1. gas-phase abstraction channel Ni(tmeda)Cl$_2$ + F → Ni(CH$_3$N(CH$_3$)CH$_2$CHN(CH$_3$)CH$_3$)Cl$_2$ + HF, tmeda: tetramethylethylenediamine: transition-state theory with Eckart tunneling on r²SCAN-D4//ωB97X-D3(BJ) (remark: not checked against measurements; in ωB97M-V at 300 °C it's limited by collisions, so only an upper bound; spin-contaminated; part of the path wasn't followed, so the barrier may be higher; overstated, as the saddle lies below the reactants) log₁₀ of the rate coefficient in cm³ molecule⁻¹ s⁻¹ at 100 °C in the high-pressure limit -9.3, log₁₀ of the rate coefficient in cm³ molecule⁻¹ s⁻¹ at 200 °C in the high-pressure limit -9.2, log₁₀ of the rate coefficient in cm³ molecule⁻¹ s⁻¹ at 300 °C in the high-pressure limit -9.2, log₁₀ of the rate coefficient in cm³ molecule⁻¹ s⁻¹ at 400 °C in the high-pressure limit -9.2
2. gas-phase proton-transfer reaction TaCl$_3$I$_2$ + HI → TaCl$_2$I$_3$ + HCl: transition-state theory with Eckart tunneling on CCSD(T)//ωB97X-D3(BJ) (remark: the same calculation in ωB97M-V missed its lab check on rates; its basis overbinds saddles with such heavy atoms, so the barrier is probably too low) log₁₀ of the rate coefficient in cm³ molecule⁻¹ s⁻¹ at 100 °C in the high-pressure limit -17.3, log₁₀ of the rate coefficient in cm³ molecule⁻¹ s⁻¹ at 200 °C in the high-pressure limit -16.6, log₁₀ of the rate coefficient in cm³ molecule⁻¹ s⁻¹ at 300 °C in the high-pressure limit -16.1, log₁₀ of the rate coefficient in cm³ molecule⁻¹ s⁻¹ at 400 °C in the high-pressure limit -15.7
3. gas-phase proton-transfer reaction Ta(CH$_3$)$_3$Cl$_2$ + HBr → Ta(CH$_3$)$_2$BrCl$_2$ + CH$_4$: transition-state theory with Eckart tunneling on CCSD(T)//ωB97X-D3(BJ) (remark: the same calculation in ωB97M-V missed its lab check on rates; its basis overbinds saddles with such heavy atoms, so the barrier is probably too low) log₁₀ of the rate coefficient in cm³ molecule⁻¹ s⁻¹ at 100 °C in the high-pressure limit -17.5, log₁₀ of the rate coefficient in cm³ molecule⁻¹ s⁻¹ at 200 °C in the high-pressure limit -16.6, log₁₀ of the rate coefficient in cm³ molecule⁻¹ s⁻¹ at 300 °C in the high-pressure limit -16.0, log₁₀ of the rate coefficient in cm³ molecule⁻¹ s⁻¹ at 400 °C in the high-pressure limit -15.6
4. gas-phase proton-transfer reaction MoF$_5$ + HCOOH → Mo(HCOO)F$_4$ + HF: transition-state theory with Eckart tunneling on r²SCAN-D4//ωB97X-D3(BJ) (remark: the same calculation in ωB97M-V missed its lab check on rates; a lower saddle may exist; overstated, as the saddle lies below the reactants) log₁₀ of the rate coefficient in cm³ molecule⁻¹ s⁻¹ at 100 °C in the high-pressure limit -13.6, log₁₀ of the rate coefficient in cm³ molecule⁻¹ s⁻¹ at 200 °C in the high-pressure limit -13.8, log₁₀ of the rate coefficient in cm³ molecule⁻¹ s⁻¹ at 300 °C in the high-pressure limit -13.9, log₁₀ of the rate coefficient in cm³ molecule⁻¹ s⁻¹ at 400 °C in the high-pressure limit -13.9